Compound, Space group, System, Functional, Remark, Result
unsupported (100) nanosheet comprising 8 cationic layers of t-ZrO2 (P42/nmc), -, "indexing cell: 3.6 × 3.6 × 5.2 Å, supercell: 2×1, surfaces: bare", r2SCAN+rVV10, not checked against measurements; it may have no barrier to the lower form; only metastable, mean cation Bader charge in cation layer 1 (counted from the face with the higher vacuum level) 2.58 e; mean cation Bader charge in cation layer 2 (counted from the face with the higher vacuum level) 2.66 e; mean cation Bader charge in cation layer 3 (counted from the face with the higher vacuum level) 2.68 e; mean cation Bader charge in cation layer 4 (counted from the face with the higher vacuum level) 2.69 e; mean cation Bader charge in cation layer 5 (counted from the face with the higher vacuum level) 2.69 e; mean cation Bader charge in cation layer 6 (counted from the face with the higher vacuum level) 2.69 e
clean C54 TiSi2(001) surface, -, "F atom (bonded to C, and to Ti of the surface) of intact adsorbed CF3, adsorbate coverage of 0.64 per nm²", r2SCAN ΔSCF on r2SCAN+rVV10 geometries, "not checked against measurements; the thin slab distorts; the surface is metastable, as it has a lower form", "core-level F 1s binding-energy shift (relative to F bonded to H in gaseous HF, after adding the adsorbate-free surface's work function) -3.26 eV; initial-state part of the F 1s shift (relative to F bonded to H in gaseous HF, after adding the adsorbate-free surface's work function) 1.45 eV; final-state (screening) part of the F 1s shift (relative to F bonded to H in gaseous HF, after adding the adsorbate-free surface's work function) -4.71 eV"
the aqueous oxidation of the Si-H bond of Si(SiH3)3-H (a cluster model of silicon) by H2O2, -, "no further explicit waters, etchant at 1 mol/L, one-step oxidation", DLPNO-CCSD(T)/CBS//B3LYP-D4 plus ωB97M-V/SMD solvation, "this method missed its lab check; a closed shell was kept, though an open one is lower", "Gibbs energy of the transition state relative to the separated reactants (Si-O forms, H-O forms, Si-H breaks, O-O breaks and H transfer, 25 °C) 136.0 kJ/mol"
"MFM capacitor at V = 0 (film: Pca21 Hf0.5Zr0.5O2 (001), both electrodes: Mo (110))", -, "8 cation planes thick, ordered alloy, bcc Mo strained to fit the film, single domain, polarization counted from cubic fluorite, with Si in place of all the outermost cations at its top interface", RPBE on r2SCAN+rVV10 geometries, "not checked against measurements; an interface reacted; such voltages were far off in lab checks, mostly with the wrong sign", "built-in voltage (top electron barrier minus bottom, at zero displacement field) -0.14 V"
Ga7AlAs8, F-43m, "Si_i defect, ordered alloy", DFT (r2SCAN), the guest may have taken a host atom's site, Bader charge of the Si atom (defect charge +4) 1.17 e
rhodium silicide, P213, "C_i-V_Rh pair, in a hole beside the vacant site", r2SCAN + defect scattering theory, "not checked against measurements; only the initial slope, as a whole at.% may add far less", residual resistivity in the dilute limit 633 μΩ cm per at.%
gas-phase insertion SiH(N(CH3)2)3 + SiF2 → CH3N(CH3)Si(N(CH3)2)(SiHF2)N(CH3)CH3, -, -, PBE0-D3(BJ)//ωB97X-D3(BJ), -, reaction enthalpy at 298 K -136.7 kJ/mol
cubic yttrium(III) oxide, -, "Ge_Y defect, 6-coordinate Y site, mean Y–O bond length 2.28 Å, spin-only moments 1 μB (charge 0) and 0 μB (charge -1)", hybrid DFT (HSE06), one charge is never the lowest (negative U), transition level above valence band (0/-1) 3.06 eV; transition level below conduction band (0/-1) 2.60 eV
B4 zinc(II) oxide, -, "Ag_Zn-N_O pair, charge +1, spin 1/2, about Cs symmetry, nucleus: N with 1 O at 1.27 Å, 1 Zn at 1.99 Å and 1 Ag at 2.12 Å, part of the defect and with the most spin", hybrid DFT (HSE06), this charge is never the stable one; the ground state is unsure, principal ¹⁴N hyperfine value (smallest in size) 22.1 MHz; principal ¹⁴N hyperfine value (middle in size) -31.8 MHz; principal ¹⁴N hyperfine value (largest in size) 87.4 MHz; core-polarization part of the isotropic ¹⁴N hyperfine coupling -55.6 MHz
pristine (111) facet of Au, -, "ordered monolayer of the carboxylic acid C7HF5O2 (R-COOH → RCOO* + ½ H2, R = pentafluorophenyl), surface density 3.92 molecules per nm², 2 in each cell", optB88-vdW on rev-vdW-DF2 geometries, this kind of calculation missed its lab check; such changes were mostly too negative; noisy by about 0.05 eV; without the herringbone reconstruction, change in work function on coating 0.92 eV
diamond cubic silicon, -, "Au_Si-Mn_i pair, net spin moment: 4 μB for charge 0, 5 μB for charge -1", DFT (r2SCAN), such values missed their lab check, "relaxation energy (charge 0, from the geometry of charge -1) 0.06 eV; Huang Rhys factor (charge 0, from the geometry of charge -1) 3.2; effective phonon energy (charge 0, along the 0/-1 configuration coordinate) 18 meV; relaxation energy (charge -1, from the geometry of charge 0) 0.07 eV; Huang Rhys factor (charge -1, from the geometry of charge 0) 3.8; effective phonon energy (charge -1, along the 0/-1 configuration coordinate) 18 meV"
amorphous indium zinc oxide with an atomic In:Zn ratio of 5:1, -, "O atom (bonded to 3 In; 2.41 Å from the defect) at interstitial H (charge -1; as a hydroxyl; nearest metals In at 2.6 Å, In at 3.0 Å, In at 3.0 Å, In at 3.3 Å and In at 3.3 Å)", HSE06 on r2SCAN geometries, "such values missed their lab check; a learned potential made the glass; the structure isn't a minimum in HSE06; it may ionize in a larger cell; metals trap two of the electrons, and in HSE06 such forms are almost never as stable as charge +1; includes a lasting rearrangement of the glass", quadrupole coupling C_Q of ¹⁷O 4.00 MHz
gaseous GeCl2(NEtMe), -, name: dichloro(ethylmethylamido)germanium, CCSD(T)//ωB97X-D3(BJ), not checked against measurements; the ion is at best metastable, adiabatic ionization energy 7.20 eV
pristine (111) facet of Pt, -, "ordered monolayer of the thiol C11H25NS (R-SH → RS* + ½ H2, R = 11-aminoundecyl), surface density 4.28 molecules per nm², 2 in each cell", optB88-vdW on rev-vdW-DF2 geometries, not checked against measurements, "reaction energy per molecule (from the uncoated surface and the gas, negative if favourable) -2.79 eV"
WSe2, -, "recoiling W atom, 2H polytype, bonded to 6 Se, 150-atom cell at 0 K, at r2SCAN+rVV10's lattice, kicked along [-0.32 1 -0.68 -0.47], 16° from pointing at a bonded neighbour, on a line that passes 0.7 Å from the Se atom 2.4 Å ahead, one trajectory after a recoil of 29.7 eV", RPBE on r2SCAN geometries, not checked against measurements, energy stored in the relaxed damage 8.24 eV
Zr2Al2O7 glass, -, "one Ne atom, at one cell's bottleneck, in a ring of 4 Al, 1 Zr and 5 O atoms, centred 0.91 Å from the nearest atom of the undisturbed glass, closest contact Ne to O 2.24 Å, at the transition state", r2SCAN+rVV10, a learned potential made the glass; bonds of the glass change, harmonic wavenumber of the guest with the glass held still (highest mode) 380 cm-1; harmonic wavenumber of the guest with the glass held still (2nd highest mode) 350 cm-1
bare Ru(0001), -, "Cl atom (bonded to P, and to Ru of the surface; one of 2 alike) of intact adsorbed PCl3, coverage 0.99 per nm²", PBEsol ΔSCF on r2SCAN+rVV10 geometries, "not checked against measurements; at best metastable, as a reacted form is lower", "core-level Cl 2p3/2 binding-energy shift (relative to Cl bonded to P in gaseous PCl3, after adding the adsorbate-free surface's work function) -2.21 eV"
N occupying the oxygen site in amorphous 2:2:1 In-Ga-Zn oxide, -, site average, HSE06 (relaxed in HSE06), "a learned potential made the glass; not checked against measurements, and a related check on crystals missed", effective correlation energy U 0.12 eV
the aqueous oxidation of the Si-Si bond of SiF3-SiH3 (a cluster model of silicon) by peracetic acid with HF, -, "3 further explicit waters, etchant at 1 mol/L, its parts already together, multistep oxidation", LC-ωPBE-D3(BJ)/SMD//B3LYP-D4, this method missed its lab check, "Gibbs energy of the reactant complex relative to the separated reactants (25 °C) 24.0 kJ/mol; Gibbs energy of the first transition state relative to the separated reactants (Si-O forms and 3 H transfers, 25 °C) 29.5 kJ/mol; Gibbs energy of the intermediate relative to the separated reactants (adduct, 25 °C) 25.0 kJ/mol; Gibbs energy of the second transition state relative to the separated reactants (Si-O forms, Si-Si breaks and O-O breaks, 25 °C) 67.1 kJ/mol; Gibbs energy of the product complex relative to the separated reactants (25 °C) -539.2 kJ/mol"
planar-constrained hexagonal h-Al0.67Sc0.33N with 8.33% of the cations replaced by Ca and 8.33% by Si, -, "unstressed, disorder represented by a single Al24Sc16Si4Ca4N48 quasirandom cell", r2SCAN+rVV10, -, effective coordination number of Ca 4.9; mean bond length of Ca 2.280 Å; effective coordination number of N 4.2; mean bond length of N 2.007 Å
reaction [Sn(C2O4)(H2O)2] + C2O4²⁻ ⇌ [Sn(C2O4)2]²⁻ + 2 H2O in aqueous solution, -, "ligand, in any protonation state: oxalate", PBE0-D3(BJ)/SMD//B3LYP-D4 with 12 explicit outer waters, the same calculation in ωB97M-V/SMD missed its lab check; the method's mean absolute error on like measurements is 3.3 log units, log10 of the binding constant at 25 °C 7.9
α-Ga2O3, R-3c, "B on Ga's site, charge +4, B relaxed off the site, no free-carrier scattering, 1e20 defects/cm³", r2SCAN + T-matrix and Boltzmann transport, "this method missed its lab check on dopants that give free carriers; the defect's scattering is probably a little low; rough, as an atom is too loosely held to be harmonic", lattice thermal conductivity at 300 K (perpendicular to c) 8.83 W/(m K); lattice thermal conductivity at 300 K (along c) 10.6 W/(m K)
the gas-phase dissociative ionization e⁻ + InH2(SMe) → InH2 + SMe⁺ (rearranged) + 2 e⁻, -, -, PBE0-D3(BJ)//ωB97X-D3(BJ), not checked against measurements, thermochemical threshold energy at 0 K 11.05 eV
molybdenum mononitride, Pnma, "F at a vacancy trap on the Mo sublattice, F coordinated by 2 Mo and 3 N, host N displaced from the lattice sites", PBEsol on rescaled r2SCAN geometries, not checked against measurements, "binding energy of interstitial F to the vacancy (positive if they attract, without zero-point energy) 2.50 eV; binding energy of interstitial F to the vacancy (positive if they attract, with zero-point energy from r2SCAN) 2.52 eV"